formula & system & method & remark & result \\
\hline
freestanding (110)-oriented cubic Fm-3m HfO$_2$ thin film with a thickness of 8 cation layers & H$_2$O uptake: 3 per 36 Å² per face & r²SCAN+rVV10 & not checked against measurements; the film left that phase as it relaxed, and what it became depends on the search; some molecules are loosely bound and turn easily; sensitive to the arrangement of H & effective coordination number (ECN) in cation layer 1, counting from the face with higher E$_{vac}$ 6.1; effective coordination number (ECN) in cation layer 2, counting from the face with higher E$_{vac}$ 6.6; effective coordination number (ECN) in cation layer 3, counting from the face with higher E$_{vac}$ 6.8; effective coordination number (ECN) in cation layer 4, counting from the face with higher E$_{vac}$ 6.8; effective coordination number (ECN) in cation layer 5, counting from the face with higher E$_{vac}$ 6.8; effective coordination number (ECN) in cation layer 6, counting from the face with higher E$_{vac}$ 6.8 \\
a free-standing (211) film of 5 cation layers cut from antipolar orthorhombic (Pbca) ZrO2 & indexed on a 10.1 × 5.3 × 5.1 Å cell, at +1.5% biaxial strain, bare & r²SCAN+rVV10 & not checked against measurements & ECoN in cation layer 1 from the surface (mean of both sides) 5.6; ECoN in cation layer 2 from the surface (mean of both sides) 6.8; ECoN in cation layer 3 from the surface (mean of both sides) 6.8 \\
freestanding Hf$_{0.5}$Zr$_{0.5}$O$_2$ membrane with (011) faces and 4 cation layers, derived from the polar oIII polymorph (Pca2_1) & polar axis c, Hf and Zr in alternate planes, 1×2 cell, with 1 × (O²⁻ added on the positive face and O²⁻ taken off on the negative face) per 75 Å² cell, faces named by its polarization as cut & r²SCAN+rVV10 & not checked against measurements; the film left that phase as it relaxed, and what it became depends on the search & effective coordination number in cation layer 1, counted from the positively polarized surface 5.7; effective coordination number in cation layer 2, counted from the positively polarized surface 6.2; effective coordination number in cation layer 3, counted from the positively polarized surface 6.0; effective coordination number in cation layer 4, counted from the positively polarized surface 5.1 \\
a free-standing (112) film of 6 cation layers cut from anatase (I41/amd) TiO2 & with 1 HF taken up on each face per 29 Å² cell & r²SCAN+rVV10 & not checked against measurements & ECoN in cation layer 1 from the surface (mean of both sides) 4.8; ECoN in cation layer 2 from the surface (mean of both sides) 5.9; ECoN in cation layer 3 from the surface (mean of both sides) 6.0 \\
free-standing (110) film of 11 cation layers cut from zinc blende (F-43m) GaN & indexed with a = 4.5 Å, b = 4.5 Å, c = 4.5 Å, no adsorbates & r²SCAN+rVV10 & not checked against measurements & ECoN in cation layer 1 from the surface (mean of both sides) 3.0; ECoN in cation layer 2 from the surface (mean of both sides) 4.0; ECoN in cation layer 3 from the surface (mean of both sides) 4.0; ECoN in cation layer 4 from the surface (mean of both sides) 4.0; ECoN in cation layer 5 from the surface (mean of both sides) 4.0; ECoN in cation layer 6 from the surface (mean of both sides) 4.0 \\
a free-standing (100) film of 10 cation layers cut from α-PbO2-type (Pbcn) SnO2 & indexed on a 4.7 × 5.7 × 5.2 Å cell, bare & r²SCAN+rVV10 & not checked against measurements & ECoN in cation layer 1 from the surface (mean of both sides) 4.9; ECoN in cation layer 2 from the surface (mean of both sides) 5.9; ECoN in cation layer 3 from the surface (mean of both sides) 6.0; ECoN in cation layer 4 from the surface (mean of both sides) 6.0; ECoN in cation layer 5 from the surface (mean of both sides) 6.0 \\
unsupported ultrathin film of alpha-phase Al$_2$O$_3$ (corundum, R$\bar{3}$c) consisting of 8 cation layers parallel to (01$\bar{1}$2) & reference cell for hkl: 4.8 × 4.8 × 13.0 Å, adsorbate loading per face: 1 HF per 24 Å² & r²SCAN+rVV10 & not checked against measurements & ECoN in cation layer 1 from the surface (mean of both sides) 5.0; ECoN in cation layer 2 from the surface (mean of both sides) 5.7; ECoN in cation layer 3 from the surface (mean of both sides) 5.8; ECoN in cation layer 4 from the surface (mean of both sides) 5.8 \\